Calculated properties

DFT-HSE06 run on zirconium(IV) nitride (Zr3N4) (space group C2/m) finished: theoretical minimum vertical band gap = 1.706 eV [experiment: Zr3N4 (cubic Th3P4 type, I-43d): band gap = 1.6 eV (direct; spectroscopy combined with theory, soft X-ray spectroscopy)]
AM05 run on inverse Heusler Fe2CoSi (space group F-43m) finished: mean atomic volume = 10.5 A^3/atom
DFT-HSE06 run on BaInGe (space group P3m1) finished: density of states within about 0.2 eV of the Fermi energy = 0.372 states/eV per atom, Fermi velocity averaged over the Fermi surface = 6.314 10⁵ m/s
vdW-DF3-opt1 run on Pt2S2SeTe (space group P1) finished: mean atomic volume = 19.8 A^3/atom
DFT-r2SCAN run on ordered Sn0.25Si0.25Ge0.5 (space group Pm), +2% uniaxial strain along [010] finished: frequency of the lowest Γ-point optical mode (negative values denote imaginary frequencies) = 51.19 cm-1
DFT-HSE06 run on Zr3GaC (space group Pm-3m) finished: enthalpy of formation = -0.66 eV per atom
DFT-r2SCAN run on Hf2Ti4CN3 (space group C2) finished: mean atomic volume = 12.5 A^3/atom
DFT-PBEsol run on GaAlB3N5 (space group R3m), at 5 GPa (remark: without LO-TO splitting) finished: maximum zone-center phonon frequency (no LO-TO splitting) = 1234 cm-1
DFT-PBEsol run on strontium metatantalate (SrTa2O6) (space group C2/m) finished: static εr = 13.0 [experiment: SrTa2O6 (phase not stated): static permittivity = 110]
DFT-r2SCAN run on KN3 (space group R-3m) finished: hole effective mass (harmonic mean over directions) = 2.340 m_e
PBEsol+DMFT run on KMnF2Cl2 (space group P4/mmm) finished: theoretical electronic band gap = 0.00 eV
DD-PBE0 run on Cs5AgO2Te (space group P4/mmm) finished: theoretical electronic band gap = 3.24 eV
DFT-PBEsol run on CuAu2Ag6Sn3 (space group C2/m) finished: density of states within about 0.4 eV of the Fermi energy = 0.308 states/eV per atom, Hill-averaged shear modulus GH = 24.63 GPa, VRH-averaged elastic modulus E = 68.78 GPa, maximum zone-centre phonon frequency ω_max of the modelled cell = 162.0 cm-1, polycrystalline Poisson's ratio ν (Hill average) = 0.396, isotropic aggregate VP = 3.548 km/s
DFT-r2SCAN run on dimanganese nitride (Mn2N) (space group Pnnm) finished: density of states within about 0.2 eV of the Fermi energy = 0.388 states/eV per atom, spin polarization ratio near the Fermi energy = 12.56 %, highest spin magnetic moment among all atomic sites = 2.516 Bohr magnetons [experiment: Mn2N (orthorhombic, Pbcn): ordered moment = 1.6 μB (for Mn, 120 K)]
DFT-r2SCAN run on Zr2Nb5 (space group R-3m) finished: density = 7.973 g/cm³, nearest-neighbor distance averaged over all atoms = 2.864 Å, a-axis lattice constant = 4.745 Å, c-axis lattice parameter = 20.73 Å, mean bond length between the Zr site and its 14 nearest neighbours = 3.147 Å
EV93 run on LiYS2 (space group I-42d) finished: electron effective mass = 0.95 m_e
DFT-HSE06 run on Ra3Sr3SO5 (space group Cm) finished: theoretical electronic band gap = 4.00 eV
MACE-MPA-0 (machine-learned potential) run on TiMo2Mn (space group F-43m) finished: frequency of the lowest Γ-point optical mode (negative values denote imaginary frequencies) = 187.4 cm-1
revM11 run on BaCa2As2 (space group P-3m1), on the lattice of BaCa2P2 finished: theoretical electronic band gap = 6.50 eV
DFT-r2SCAN run on ordered InP0.4As0.6 (space group R3m) finished: frequency of the lowest Γ-point optical mode (negative values denote imaginary frequencies) = 33.84 cm-1, directionally averaged lattice thermal conductivity κL at room temperature = 27.10 W/m·K, κ_lat ⊥ c at room temperature = 27.53 W/m·K, c-axis lattice thermal conductivity at room temperature = 26.26 W/m·K, average lattice thermal conductivity of the isotopically pure crystal at room temperature = 27.17 W/m·K
r2SCAN+rVV10 run on RhNi3 (space group I4/mmm) finished: density of states within about 0.2 eV of the Fermi energy = 1.035 states/eV per atom, Fermi velocity averaged over the Fermi surface = 3.054 10⁵ m/s, spin polarization ratio near the Fermi energy = -65.40 %, highest spin magnetic moment among all atomic sites = 0.873 Bohr magnetons
DFT-r2SCAN run on KInSi (space group P-6m2) finished: nearest-neighbor distance averaged over all atoms = 2.970 Å, a-axis lattice constant = 4.455 Å, c-axis lattice parameter = 5.500 Å, mean bond length between the In site and its 3 nearest neighbours = 2.572 Å
PBE0 run on chalcopyrite AGSe (space group I-42d) finished: theoretical minimum vertical band gap = 2.023 eV [experiment: band gap = 1.8 eV]
MACE-MPA-0 (machine-learned potential) run on CoAlSi (space group F-43m) finished: mean atomic volume = 13.9 A^3/atom
MS1 run on Ga4B3Sb7 (space group R3m) finished: density of states within about 0.4 eV of the Fermi energy = 0.054 states/eV per atom
r2SCAN+D3(BJ) run on tetrafluoromethane phase II, at 1 GPa finished: theoretical minimum vertical band gap = 10.77 eV
DFT-PBEsol run on LiYTe2 (space group I41/amd) finished: elastic modulus C13 = 14.45 GPa, elastic modulus C33 = 64.97 GPa, elastic modulus C44 = 18.38 GPa, polycrystalline Poisson's ratio ν (Hill average) = 0.247, isotropic aggregate VP = 3.770 km/s, vt (polycrystal) = 2.186 km/s
DFT-PBEsol run on MgSc2GeO6 (space group P-3m1), +1.6% biaxial strain in the (0001) plane (remark: without LO-TO splitting) finished: maximum zone-center phonon frequency (no LO-TO splitting) = 759 cm-1
DFT-HSE06 run on Sr2HgO3 (space group R-3m) finished: theoretical minimum vertical band gap = 3.833 eV
DFT-HSE06 run on Rb2As2Cl3F5 (space group P1) (remark: doubtful) finished: hole effective mass (harmonic mean over directions) = 6.529 m_e
DFT-HSE06 run on TiRuSi (space group I4mm) finished: density of states within about 0.2 eV of the Fermi energy = 0.399 states/eV per atom, Fermi velocity averaged over the Fermi surface = 3.666 10⁵ m/s
DFT-r2SCAN run on CuAg2O (space group C2/m) finished: density = 8.937 g/cm³, nearest-neighbor distance averaged over all atoms = 2.166 Å, a-axis lattice constant = 4.939 Å, unit-cell parameter b = 9.300 Å, c-axis lattice parameter = 4.822 Å, ∠(a, c) of the conventional cell = 97.81 °